Simulation summary

Y<sub>3</sub>N<sub>2</sub> (R-3m, no. 166), (0001) facet
functional: r2SCAN meta-GGA
DFT-r2SCAN adsorption energy of atomic hydrogen: -1.43 eV
DFT-r2SCAN adsorption energy of atomic nitrogen: -2.15 eV
r2SCAN-calculated ΔΔE_ads(H − N): 0.716 eV

AlB2-type HfB<sub>2</sub>, (10-11) facet
functional: r2SCAN meta-GGA
DFT-r2SCAN adsorption energy of atomic hydrogen: -1.00 eV
DFT-r2SCAN adsorption energy of atomic nitrogen: -1.79 eV
r2SCAN-calculated ΔΔE_ads(H − N): 0.79 eV

B2 VRu (Pm-3m), (110) surface, slab: large
functional: r2SCAN meta-GGA
DFT-r2SCAN adsorption energy of atomic hydrogen: -1.092 eV

Mn<sub>2</sub>FeSi (F-43m, no. 216), (110) facet
functional: r2SCAN meta-GGA
DFT-r2SCAN adsorption energy of atomic hydrogen: -0.88 eV
DFT-r2SCAN adsorption energy of atomic nitrogen: -1.10 eV
r2SCAN-calculated ΔΔE_ads(H − N): 0.22 eV

Ti<sub>3</sub>AlN (P4/mbm, no. 127)
functional: r2SCAN meta-GGA
DFT-r2SCAN adsorption energy of atomic hydrogen: -0.779 eV

NaNd<sub>4</sub>Se<sub>5</sub> (I4/m, no. 87), (001) facet
functional: r2SCAN meta-GGA
DFT-r2SCAN adsorption energy of atomic hydrogen: 0.278 eV
adsorption energy of CO calculated with the r²SCAN functional: -0.64 eV
ΔE(H*) − ΔE(CO*) computed with r2SCAN: 0.92 eV

ZrPtZn (Cmcm), (130) surface
functional: r2SCAN meta-GGA
DFT-r2SCAN adsorption energy of atomic hydrogen: -0.62 eV
DFT-r2SCAN adsorption energy of atomic oxygen: -2.04 eV
r2SCAN-calculated ΔΔE_ads(H − O): 1.42 eV

quaternary Heusler MnCoNiSn, (110) facet, slab: large
functional: r2SCAN meta-GGA
DFT-r2SCAN adsorption energy of atomic hydrogen: -0.82 eV
adsorption energy of CO calculated with the r²SCAN functional: -1.88 eV
ΔE(H*) − ΔE(CO*) computed with r2SCAN: 1.06 eV

Sc<sub>5</sub>Au<sub>4</sub>Tl (P4/mmm, no. 123)
functional: r2SCAN meta-GGA
remark: −0.71 eV and −0.73 eV on other faces
DFT-r2SCAN adsorption energy of atomic hydrogen: -0.931 eV

Mn<sub>5</sub>Ge<sub>3</sub> (P6<sub>3</sub>/mcm, no. 193), (0001) facet
functional: r2SCAN meta-GGA
DFT-r2SCAN adsorption energy of atomic hydrogen: -0.50 eV
adsorption energy of OH calculated with the r²SCAN functional: -0.74 eV
ΔE(H*) − ΔE(OH*) computed with r2SCAN: 0.23 eV

delta-HfN, (100) facet
functional: r2SCAN meta-GGA
DFT-r2SCAN adsorption energy of atomic hydrogen: -0.70 eV
DFT-r2SCAN adsorption energy of atomic nitrogen: -0.23 eV
r2SCAN-calculated ΔΔE_ads(H − N): -0.468 eV

CeIrSi<sub>2</sub> (Cmcm, no. 63), (001) facet
functional: r2SCAN meta-GGA
DFT-r2SCAN adsorption energy of atomic hydrogen: -0.55 eV
DFT-r2SCAN adsorption energy of atomic sulfur: -2.24 eV
r2SCAN-calculated ΔΔE_ads(H − S): 1.70 eV